PBEsol gives Pt4S2SeOTe4 (Cm) (remark: doubtful: it includes the strain energy of another functional's geometry) a ΔH$_{mix}$ relative to Pt$_{2}$SSeTe$_{2}$ (P3m1) and Pt$_{2}$SOTe$_{2}$ (P3m1) of 22.62 meV/atom.